Computed values

1. ordered Sn0.25Si0.25Ge0.5O2 in #47: HSE06 calculated band gap Eg 3.46 eV
2. Sr2CrVO6 in Fm-3m, neutral Sr vacancy, 40-atom cell: PBE mean outward displacement of first-shell atoms from the defect site 0.029 Å, largest atomic shift in the host crystal 0.192 Å
3. Pb3SiC2, neutral Si vacancy defect (v_Si) in a sheet, 24-atom cell, μi = μi(pure element): PBEsol formation energy E_f 2.21 eV
4. SnSi11 in #25: r2SCAN unit-cell edge length a 3.906 Å, b-axis lattice constant 11.75 Å, c 5.528 Å, D_calc 2.800 g/cc, ⟨dNN⟩ 2.371 Å, avg. distance from Sn to its 4 NNs 2.547 Å